Calculations on a substitutional silicon impurity at the hafnium site paired with a substitutional carbon impurity at the oxygen site in HfO2 [#29] (charge -1, spin 1/2, on the O site with 4 Hf at a mean 2.18 Å, about C1 symmetry, nucleus: O with 4 Hf at 2.11 to 2.29 Å, 2.75 Å from the atom with the most spin) with PBEsol on HSE06 geometries (remark: this charge is never the stable one; the electron may be partly the host's own; the sign means little, as η is near 1) yield a CQ(¹⁷O) of -0.96 MHz.